Relaxed structures from a DFT study of As on C's site next to interstitial C in C (Fd-3m)

They can include metastable forms and reference structures, such as a clean host or a free molecule. Learned potentials proposed many of the starting structures, and made any amorphous part.

A periodic cell (AsC256, net moment 1 μB), relaxed in DD-r2SCAN (17.3% exact exchange):
257
Lattice="-7.0916 7.0916 7.0916 7.0916 -7.0916 7.0916 7.0916 7.0916 -7.0916" pbc="T T T"
C 7.063 5.355 -5.322
C 6.202 4.438 -4.436
C 6.191 7.987 -4.43
C 5.316 5.317 -3.548
C 3.547 7.094 -3.541
C 5.309 8.866 -3.541
C 4.432 4.42 -2.672
C 7.975 4.443 -2.668
C 2.666 6.208 -2.656
C 6.201 6.206 -2.662
C 4.429 7.978 -2.654
C 2.661 9.754 -2.655
C 5.324 3.532 -1.789
C 8.866 3.55 -1.784
C 3.549 5.296 -1.789
C 7.091 5.314 -1.78
C 1.781 7.096 -1.761
C 5.313 7.081 -1.773
C 3.544 8.866 -1.763
C 10.597 1.756 -1.738
C 2.654 0.899 -0.898
C 9.72 0.88 -0.862
C 13.282 0.889 -0.889
C 0.889 2.658 -0.883
C 4.434 2.654 -0.897
C 7.983 2.654 -0.895
C 11.52 2.659 -0.885
C 2.659 4.418 -0.894
C 6.21 4.406 -0.906
C 0.892 6.206 -0.88
C 4.433 6.159 -0.913
C 2.677 7.979 -0.867
C 6.196 7.968 -0.879
C 0.888 9.761 -0.884
C 4.41 9.759 -0.873
C 3.541 0.025 -0.014
C 7.093 0.012 -0.001
C 10.628 -0.008 0.011
C 14.169 0.012 -0.005
C 1.77 1.779 -0.002
C 5.322 1.775 -0.009
C 8.855 1.77 0.009
C 12.402 1.774 -0.001
C 3.546 3.532 -0.007
C 7.1 3.531 -0.01
C 1.769 5.295 -0.003
C 5.332 5.267 -0.027
C 3.555 7.014 -0.028
C 0.012 7.096 0.009
C 7.104 7.068 -0.013
C 5.29 8.841 0.032
C 1.788 8.891 0.016
C 6.258 6.1 0.847
C 2.577 9.96 0.805
C 6.211 -0.854 0.879
C 9.747 -0.889 0.895
C 13.276 -0.87 0.888
C 2.645 -0.845 0.873
C 0.874 0.899 0.882
C 4.432 0.899 0.88
C 7.977 0.892 0.892
C 11.515 0.887 0.889
C 2.657 2.654 0.885
C 6.211 2.651 0.881
C 9.755 2.654 0.887
C 0.878 4.418 0.887
C 4.437 4.402 0.878
C 8 4.404 0.88
C -0.884 6.208 0.894
C 2.652 6.155 0.88
C 4.494 7.758 0.858
C 0.905 7.978 0.904
C -0.883 9.754 0.888
C 0.84 11.587 0.88
C 5.411 6.922 1.705
C 3.502 9.538 1.73
C 10.635 -1.775 1.778
C 3.531 -1.704 1.758
C 7.117 -1.727 1.775
C 1.758 0.025 1.769
C 5.321 0.023 1.771
C 8.872 0.011 1.778
C 12.397 0.008 1.774
C -0.012 1.776 1.772
C 3.544 1.776 1.772
C 7.095 1.773 1.776
C 10.637 1.773 1.775
C 1.765 3.532 1.774
C 5.324 3.527 1.77
C 8.878 3.532 1.771
C -0.017 5.296 1.777
C 3.546 5.274 1.774
C 7.126 5.265 1.761
C 1.744 7.014 1.783
C -1.769 7.094 1.775
C 0.009 8.866 1.772
C -1.773 10.636 1.776
C 1.706 10.744 1.754
C 3.759 8.263 1.987
C 6.335 7.821 2.513
C 0.899 9.759 2.637
C 9.751 -2.658 2.661
C 6.243 -2.575 2.656
C 2.599 -2.547 2.667
C 7.995 -0.861 2.662
C 11.52 -0.885 2.662
C 0.859 -0.848 2.66
C 4.431 -0.848 2.659
C 2.652 0.899 2.66
C 6.21 0.897 2.663
C 9.756 0.891 2.663
C 0.875 2.654 2.662
C 4.433 2.652 2.661
C 7.986 2.653 2.662
C 11.52 2.658 2.662
C -0.9 4.42 2.66
C 2.65 4.402 2.664
C 6.219 4.4 2.658
C 4.449 6.115 2.677
C 0.859 6.159 2.661
C 8.007 6.168 2.651
C 2.63 7.758 2.722
C -0.881 7.978 2.657
As 5.118 8.82 3.346
C 7.107 -3.511 3.545
C 8.874 -1.759 3.548
C 1.738 -1.712 3.548
C -0.018 0.017 3.547
C 3.543 0.023 3.549
C 1.763 1.775 3.55
C -3.543 3.544 3.547
C 7.099 3.533 3.547
C -1.776 5.317 3.544
C 7.124 7.048 3.528
C -0.001 7.081 3.541
C 1.804 8.841 3.518
C -1.769 8.866 3.537
C 0.007 10.638 3.538
C 3.503 -3.352 3.586
C 5.329 -1.719 3.557
C 7.102 0.017 3.553
C 5.322 1.775 3.55
C 8.871 1.775 3.551
C -0.017 3.532 3.552
C 3.542 3.527 3.552
C 1.745 5.267 3.56
C 5.327 5.269 3.555
C 3.477 6.922 3.639
C 7.991 -2.639 4.429
C 2.651 -0.854 4.439
C 6.214 -0.858 4.442
C 0.875 0.893 4.438
C 4.435 0.897 4.438
C 7.988 0.894 4.442
C -0.9 2.655 4.44
C 2.653 2.651 4.439
C 6.21 2.655 4.438
C -2.664 4.438 4.43
C 0.866 4.406 4.438
C 4.431 4.4 4.447
C 7.979 4.43 4.427
C -0.89 6.206 4.429
C 6.2 6.184 4.428
C -2.658 7.987 4.419
C 0.893 7.968 4.424
C -0.88 9.746 4.419
C 2.668 9.763 4.414
C 6.257 -4.354 4.485
C 4.429 -2.575 4.471
C 2.619 6.1 4.486
C 4.285 7.821 4.563
C 7.093 -5.307 5.321
C 5.317 -3.511 5.335
C 8.865 -3.547 5.313
C 7.095 -1.76 5.323
C 3.547 -1.727 5.345
C 1.771 0.012 5.32
C 5.325 0.017 5.33
C -0.013 1.77 5.328
C 3.548 1.773 5.323
C 7.098 1.779 5.326
C -1.782 3.547 5.327
C 1.762 3.531 5.328
C 5.319 3.533 5.327
C 8.865 3.56 5.312
C -0.008 5.314 5.319
C 7.089 5.317 5.317
C -3.55 5.355 5.29
C -1.773 7.109 5.302
C 1.759 7.068 5.331
C -3.547 8.868 5.307
C 0.008 8.862 5.307
C 3.533 5.265 5.354
C 5.3 7.048 5.352
C 2.665 -2.653 6.203
C 6.202 -2.639 6.219
C 0.893 -0.893 6.195
C 4.434 -0.861 6.223
C 2.664 0.892 6.205
C 6.214 0.894 6.215
C 0.877 2.654 6.211
C 4.434 2.653 6.214
C -0.896 4.443 6.203
C 2.653 4.404 6.228
C 6.199 4.43 6.207
C -4.44 4.495 6.16
C -2.66 6.243 6.178
C 0.875 6.199 6.213
C 4.423 6.168 6.235
C -0.882 7.985 6.195
C -3.565 3.652 7.026
C 3.546 -3.545 7.09
C 7.085 -3.547 7.093
C 1.78 -1.779 7.088
C 5.32 -1.759 7.102
C 3.55 0.011 7.1
C 1.781 1.77 7.083
C 5.323 1.775 7.099
C -0.012 3.55 7.094
C 3.543 3.532 7.106
C 7.084 3.56 7.093
C 1.768 5.312 7.099
C 5.31 5.307 7.107
C -5.335 5.359 7.077
C -1.772 5.38 7.057
C 0.911 0.88 7.948
C -2.652 4.545 7.919
C 6.196 -4.432 7.977
C 4.433 -2.658 7.979
C 2.667 -0.889 7.975
C 4.435 0.891 7.984
C -0.905 2.671 7.988
C 2.659 2.654 7.983
C 0.883 4.439 7.985
C 4.43 4.424 7.989
C 0.034 1.756 8.825
C -1.734 3.74 8.823
C 5.311 -3.55 8.865
C 3.55 -1.775 8.863
C 1.783 -0.008 8.856
C 3.547 1.773 8.865
C 1.771 3.547 8.865
C 2.669 -2.668 9.75
C 4.434 -0.885 9.748
C 2.661 0.887 9.743
C 0.887 2.659 9.747
C 4.434 2.658 9.748
C -2.741 3.157 9.67
C 1.788 -1.785 10.63
C 3.546 0.008 10.625
C 1.771 1.774 10.63
C 3.546 3.541 10.63
C 2.66 -0.87 11.504
C 0.883 0.889 11.51
C 2.658 2.659 11.516
C 1.767 0.012 12.397
C 0.875 -0.867 13.286

A periodic cell (AsC256, charge -1), relaxed in DD-r2SCAN (17.3% exact exchange):
257
Lattice="-7.0916 7.0916 7.0916 7.0916 -7.0916 7.0916 7.0916 7.0916 -7.0916" pbc="T T T"
C 7.06 5.36 -5.324
C 6.204 4.439 -4.437
C 6.189 7.987 -4.429
C 5.317 5.316 -3.549
C 3.547 7.094 -3.54
C 5.307 8.865 -3.539
C 4.433 4.418 -2.673
C 7.978 4.442 -2.671
C 2.667 6.208 -2.656
C 6.2 6.205 -2.662
C 4.428 7.977 -2.651
C 2.661 9.755 -2.653
C 5.326 3.53 -1.791
C 8.87 3.548 -1.789
C 3.55 5.294 -1.79
C 7.092 5.312 -1.782
C 1.782 7.097 -1.758
C 5.313 7.08 -1.772
C 3.543 8.866 -1.759
C 10.598 1.755 -1.742
C 2.654 0.9 -0.899
C 9.721 0.879 -0.864
C 0.887 2.658 -0.885
C 4.435 2.653 -0.899
C 7.986 2.654 -0.898
C 11.519 2.659 -0.888
C 2.658 4.416 -0.896
C 6.212 4.404 -0.908
C 0.893 6.206 -0.879
C 4.432 6.155 -0.914
C 2.678 7.98 -0.862
C 6.193 7.967 -0.875
C 0.891 9.764 -0.881
C 4.402 9.758 -0.863
C 3.54 0.026 -0.015
C 7.093 0.012 -0.001
C 10.628 -0.008 0.01
C 14.167 0.015 -0.007
C 1.769 1.779 -0.004
C 5.323 1.774 -0.01
C 8.856 1.77 0.007
C 12.4 1.775 -0.003
C 3.546 3.53 -0.009
C 7.103 3.529 -0.013
C 1.769 5.292 -0.003
C 5.334 5.264 -0.029
C 3.557 7.006 -0.026
C 0.014 7.097 0.01
C 7.103 7.065 -0.013
C 5.275 8.839 0.047
C 1.793 8.9 0.021
C 6.26 6.095 0.848
C 2.581 9.965 0.809
C 6.211 -0.853 0.879
C 9.747 -0.889 0.895
C 13.273 -0.867 0.888
C 2.645 -0.843 0.873
C 0.873 0.9 0.882
C 4.432 0.9 0.879
C 7.978 0.893 0.891
C 11.514 0.888 0.889
C 2.656 2.654 0.884
C 6.212 2.651 0.88
C 9.756 2.654 0.886
C 0.877 4.416 0.886
C 4.437 4.4 0.877
C 8.002 4.402 0.88
C 2.652 6.149 0.88
C -0.884 6.208 0.895
C 4.493 7.738 0.864
C 0.91 7.98 0.906
C -0.881 9.755 0.889
C 0.836 11.596 0.88
C 5.411 6.912 1.704
C 3.501 9.541 1.729
C 1.706 10.742 1.742
C 10.635 -1.775 1.778
C 3.53 -1.702 1.758
C 7.118 -1.724 1.777
C 1.757 0.026 1.768
C 5.322 0.024 1.771
C 8.873 0.013 1.779
C 12.395 0.01 1.773
C -0.014 1.777 1.772
C 3.544 1.776 1.771
C 7.096 1.773 1.775
C 10.637 1.774 1.775
C 1.764 3.53 1.774
C 5.325 3.526 1.769
C 8.879 3.531 1.77
C -0.018 5.294 1.777
C 3.546 5.27 1.774
C 7.128 5.262 1.76
C 1.746 7.006 1.785
C -1.768 7.094 1.775
C 0.013 8.866 1.771
C -1.771 10.636 1.776
C 3.748 8.263 1.976
C 6.331 7.821 2.514
C 0.909 9.758 2.63
C 9.75 -2.658 2.661
C 6.245 -2.569 2.655
C 2.601 -2.546 2.664
C 7.997 -0.858 2.662
C 11.52 -0.885 2.662
C 0.858 -0.847 2.659
C 4.43 -0.847 2.658
C 2.651 0.9 2.66
C 6.211 0.898 2.663
C 9.757 0.892 2.664
C 0.873 2.653 2.663
C 4.433 2.651 2.661
C 7.988 2.653 2.662
C 11.519 2.658 2.662
C -0.901 4.418 2.661
C 2.649 4.4 2.665
C 6.22 4.398 2.658
C 4.449 6.109 2.677
C 0.858 6.155 2.66
C 8.006 6.168 2.65
C 2.636 7.738 2.721
C -0.879 7.977 2.656
As 5.09 8.821 3.318
C 7.104 -3.51 3.544
C 8.874 -1.758 3.548
C 1.74 -1.712 3.544
C -0.018 0.017 3.547
C 3.543 0.024 3.55
C -3.544 3.545 3.548
C 7.1 3.533 3.547
C -1.777 5.316 3.545
C 7.12 7.049 3.526
C 0 7.08 3.541
C 1.819 8.839 3.503
C -1.767 8.865 3.535
C 0.013 10.636 3.533
C 3.511 -3.35 3.585
C 5.329 -1.717 3.557
C 7.103 0.019 3.554
C 1.762 1.774 3.551
C 5.323 1.775 3.551
C 8.872 1.776 3.553
C -0.019 3.53 3.554
C 3.541 3.526 3.552
C 1.743 5.264 3.562
C 5.327 5.266 3.555
C 3.476 6.912 3.639
C 7.99 -2.64 4.428
C 2.651 -0.853 4.439
C 6.214 -0.856 4.442
C 0.873 0.893 4.439
C 4.435 0.898 4.439
C 7.989 0.895 4.444
C -0.904 2.654 4.443
C 2.652 2.651 4.44
C 6.211 2.655 4.439
C -2.665 4.439 4.432
C 0.864 4.404 4.44
C 4.43 4.398 4.448
C 7.979 4.431 4.426
C -0.89 6.205 4.428
C 6.199 6.184 4.427
C -2.657 7.987 4.417
C 0.897 7.967 4.421
C -0.877 9.746 4.416
C 2.675 9.763 4.406
C 6.25 -4.356 4.478
C 4.428 -2.569 4.472
C 2.62 6.095 4.488
C 4.286 7.821 4.559
C 7.088 -5.305 5.316
C 5.317 -3.51 5.331
C 8.864 -3.548 5.312
C 7.095 -1.759 5.323
C 3.549 -1.724 5.346
C 1.771 0.012 5.321
C 5.326 0.019 5.331
C -0.016 1.768 5.331
C 3.547 1.773 5.324
C 7.1 1.781 5.328
C -1.787 3.545 5.332
C 1.76 3.529 5.331
C 5.319 3.533 5.328
C 8.865 3.565 5.312
C -0.01 5.312 5.32
C 7.088 5.318 5.316
C -3.552 5.36 5.288
C 5.298 7.049 5.348
C -1.772 7.109 5.301
C 1.759 7.065 5.331
C -3.547 8.868 5.306
C 0.011 8.86 5.304
C 3.532 5.262 5.356
C 2.666 -2.653 6.201
C 6.2 -2.64 6.218
C 0.893 -0.894 6.195
C 4.434 -0.858 6.225
C 2.663 0.893 6.206
C 6.216 0.895 6.217
C 0.874 2.654 6.213
C 4.434 2.653 6.216
C -0.899 4.442 6.205
C 2.652 4.402 6.23
C 6.198 4.431 6.207
C -4.44 4.504 6.155
C -2.66 6.245 6.177
C 0.875 6.198 6.213
C 4.423 6.168 6.234
C -0.881 7.985 6.193
C 6.188 7.982 6.2
C -3.578 3.651 7.026
C 3.546 -3.545 7.089
C 7.084 -3.548 7.092
C 1.781 -1.781 7.087
C 5.321 -1.758 7.102
C 3.551 0.013 7.101
C 1.78 1.769 7.084
C 5.325 1.776 7.1
C -0.017 3.548 7.098
C 3.543 3.531 7.107
C 7.084 3.565 7.093
C 1.767 5.311 7.1
C 5.309 5.309 7.107
C -5.337 5.363 7.075
C -1.775 5.38 7.059
C 0.908 0.879 7.949
C -2.656 4.545 7.921
C 6.195 -4.432 7.976
C 4.433 -2.658 7.978
C 2.667 -0.889 7.975
C 4.436 0.892 7.985
C -0.914 2.671 7.994
C 2.658 2.654 7.984
C 0.881 4.439 7.986
C 4.43 4.424 7.989
C 0.03 1.755 8.826
C -1.734 3.742 8.83
C 5.309 -3.551 8.866
C 3.55 -1.775 8.863
C 1.783 -0.008 8.856
C 3.547 1.774 8.865
C 1.769 3.547 8.866
C 2.669 -2.668 9.75
C 4.434 -0.885 9.748
C 2.661 0.888 9.742
C 0.884 2.659 9.747
C 4.434 2.658 9.747
C -2.756 3.157 9.655
C 1.787 -1.783 10.628
C 3.546 0.01 10.623
C 1.769 1.775 10.628
C 3.546 3.541 10.629
C 2.66 -0.867 11.501
C 0.88 0.89 11.508
C 2.657 2.659 11.514
C 1.765 0.015 12.395
C 0.873 -0.864 13.285

A periodic cell (AsC256, charge +1), relaxed in r2SCAN:
257
Lattice="-7.1201 7.1201 7.1201 7.1201 -7.1201 7.1201 7.1201 7.1201 -7.1201" pbc="T T T"
C 7.997 6.234 -4.448
C 6.226 8.011 -4.443
C 3.555 3.554 -3.553
C 8.887 5.351 -3.563
C 3.55 7.118 -3.55
C 7.111 7.122 -3.557
C 7.111 3.55 -3.546
C 5.33 5.333 -3.548
C 2.667 2.675 -2.665
C 6.227 2.663 -2.661
C 9.739 2.736 -2.678
C 4.445 4.447 -2.662
C 7.989 4.467 -2.668
C 2.668 6.235 -2.665
C 6.22 6.231 -2.665
C 4.452 8.006 -2.668
C 2.689 9.764 -2.676
C 3.56 1.782 -1.781
C 7.119 1.779 -1.777
C 10.606 1.89 -1.801
C 1.801 3.6 -1.779
C 5.338 3.559 -1.776
C 8.869 3.597 -1.783
C 3.565 5.35 -1.775
C 7.107 5.349 -1.778
C 1.782 7.12 -1.778
C 5.338 7.121 -1.777
C 3.571 8.888 -1.781
C 1.81 10.63 -1.791
C 2.676 0.891 -0.893
C 0.923 2.746 -0.892
C 4.451 2.672 -0.889
C 8.006 2.676 -0.894
C 2.684 4.473 -0.887
C 6.226 4.452 -0.888
C 0.894 6.24 -0.886
C 4.453 6.234 -0.887
C 7.997 6.238 -0.887
C 2.677 8.004 -0.888
C 6.225 8.009 -0.887
C 0.902 9.759 -0.891
C 2.697 11.536 -0.9
C 1.811 1.828 0.002
C 5.341 1.776 -0.007
C 8.905 1.782 -0.007
C 0.008 3.609 0.009
C 3.572 3.577 0.002
C 7.117 3.558 -0.003
C 5.341 5.343 0.004
C 1.788 5.356 0.006
C 0.002 7.121 0.004
C 3.565 7.122 0.004
C 7.111 7.121 0.004
C 1.786 8.888 0
C 0.007 10.631 0.009
C 1.811 12.416 -0.016
C 4.451 0.89 0.883
C 8.015 0.886 0.878
C 11.574 0.899 0.876
C -0.893 2.746 0.925
C 2.692 2.697 0.891
C 6.23 2.657 0.877
C 9.786 2.679 0.882
C 8.006 4.449 0.887
C 0.898 4.476 0.899
C 4.458 4.454 0.892
C -0.888 6.24 0.895
C 2.677 6.238 0.898
C 6.227 6.23 0.894
C 0.893 8.006 0.894
C 4.449 8.014 0.892
C -0.893 9.759 0.904
C 2.669 9.789 0.883
C 0.884 11.548 0.886
C 0.976 1.003 0.978
C 3.555 -1.769 1.769
C 7.12 -1.765 1.766
C 1.797 0.012 1.798
C 5.34 0.003 1.77
C 8.906 -0.003 1.769
C 12.416 -0.014 1.816
C 0 1.828 1.813
C 3.565 1.78 1.777
C 7.124 1.767 1.765
C 10.679 1.784 1.771
C 5.343 3.537 1.763
C -1.781 3.6 1.803
C 1.785 3.577 1.786
C 8.899 3.555 1.773
C 3.566 5.345 1.791
C 7.115 5.33 1.777
C 0.005 5.356 1.79
C -1.779 7.12 1.784
C 1.783 7.126 1.785
C 5.337 7.122 1.787
C -0.001 8.888 1.787
C 3.558 8.915 1.77
C -1.793 10.63 1.812
C 1.776 10.678 1.778
C -0.018 12.416 1.812
C 6.229 -2.636 2.647
C 6.233 4.401 2.639
C 9.779 -2.676 2.677
C 2.658 -2.65 2.659
C 4.447 -0.878 2.661
C 8.013 -0.885 2.661
C 11.539 -0.897 2.696
C 2.681 0.892 2.682
C 6.232 0.884 2.66
C 9.793 0.885 2.663
C 8.015 2.645 2.652
C -2.666 2.675 2.668
C 0.89 2.697 2.693
C 4.452 2.655 2.663
C -0.889 4.473 2.686
C 2.676 4.453 2.677
C -2.666 6.235 2.669
C 0.896 6.238 2.679
C 4.465 6.232 2.685
C 8.002 6.22 2.675
C -0.89 8.004 2.678
C 2.666 8.021 2.668
C 6.205 8.019 2.679
C -2.677 9.764 2.691
C 0.882 9.789 2.671
C -0.901 11.536 2.699
C 3.543 -3.519 3.544
C 7.122 -3.506 3.532
C 5.336 -1.758 3.548
C 7.132 3.51 3.534
C 5.345 5.254 3.522
C 8.91 5.318 3.547
C 8.9 -1.77 3.559
C 3.561 0.005 3.563
C 7.123 0.001 3.552
C -1.782 1.782 3.561
C 1.775 1.78 3.567
C 5.341 1.765 3.554
C 8.907 1.766 3.551
C 3.554 3.534 3.556
C -3.555 3.554 3.557
C 0 3.577 3.574
C -1.777 5.35 3.567
C 1.789 5.345 3.568
C -3.552 7.118 3.551
C 0.003 7.122 3.566
C 3.567 7.149 3.569
C 7.093 7.1 3.586
C -1.783 8.888 3.572
C 1.769 8.915 3.559
C 6.235 -4.348 4.399
C 4.437 -2.632 4.438
C 8.015 -2.641 4.444
C 2.659 -0.878 4.448
C 6.23 -0.879 4.445
C 8.015 0.881 4.445
C 6.234 2.639 4.442
C -2.664 4.447 4.447
C 4.439 4.393 4.441
C 8.057 4.353 4.415
C 6.298 6.009 4.413
C 4.351 8.235 4.353
C 0.882 0.89 4.452
C 4.449 0.884 4.451
C -0.89 2.672 4.453
C 2.662 2.655 4.453
C 0.89 4.454 4.46
C -0.888 6.234 4.455
C 2.683 6.232 4.467
C -2.67 8.006 4.453
C 0.89 8.014 4.451
C 7.16 -5.177 5.301
C 5.327 -3.498 5.329
C 3.547 -1.758 5.338
C 7.122 -1.76 5.338
C 1.769 0.003 5.341
C 5.339 0.002 5.34
C -0.009 1.776 5.343
C 3.552 1.765 5.342
C 7.124 1.761 5.337
C 1.761 3.537 5.345
C 5.338 3.512 5.339
C -1.777 3.559 5.339
C 7.199 5.177 5.283
C -3.55 5.333 5.332
C 0.002 5.343 5.343
C 3.521 5.254 5.347
C -1.779 7.121 5.34
C 1.785 7.122 5.339
C 5.271 7.789 5.273
C 5.43 6.5 5.431
C 6.144 -5.816 6.145
C 8.126 6.081 6.084
C 4.397 -4.348 6.236
C 2.645 -2.636 6.231
C 6.228 -2.634 6.23
C 4.443 -0.879 6.231
C 2.659 0.884 6.234
C 6.231 0.881 6.232
C 4.44 2.639 6.236
C -2.662 2.663 6.228
C 0.876 2.657 6.232
C 2.638 4.401 6.234
C 6.245 4.36 6.246
C -0.89 4.452 6.228
C -2.667 6.231 6.222
C 0.892 6.23 6.229
C -0.889 8.009 6.227
C 2.678 8.019 6.207
C 4.412 6.008 6.299
As 7.028 7.119 7.03
C 3.53 -3.506 7.123
C 1.765 -1.765 7.121
C 5.337 -1.76 7.124
C 3.551 0.001 7.124
C -1.779 1.779 7.121
C 1.764 1.767 7.126
C 5.336 1.761 7.126
C 3.533 3.51 7.134
C -3.548 3.55 7.112
C -0.004 3.558 7.118
C -1.78 5.349 7.108
C 1.776 5.33 7.116
C -3.558 7.122 7.113
C 0.003 7.121 7.112
C 3.584 7.1 7.095
C 5.299 -5.177 7.162
C 5.281 5.177 7.201
C 4.443 -2.641 8.017
C 2.659 -0.885 8.015
C 0.876 0.886 8.017
C 4.444 0.881 8.016
C 2.65 2.645 8.017
C -0.896 2.676 8.007
C 0.885 4.449 8.008
C -2.669 4.467 7.99
C -4.449 6.234 7.998
C -0.889 6.238 7.998
C 2.673 6.22 8.003
C 4.413 4.353 8.058
C 6.082 6.081 8.128
C 3.557 -1.77 8.902
C 1.768 -0.003 8.907
C -0.009 1.782 8.907
C 3.549 1.766 8.909
C -1.785 3.597 8.871
C 1.771 3.555 8.9
C 3.546 5.318 8.912
C -2.68 2.736 9.741
C 2.676 -2.676 9.78
C 2.661 0.885 9.794
C 0.881 2.679 9.788
C -1.802 1.89 10.608
C 1.77 1.784 10.68
C 2.694 -0.897 11.541
C 0.874 0.899 11.575
C 1.814 -0.014 12.418
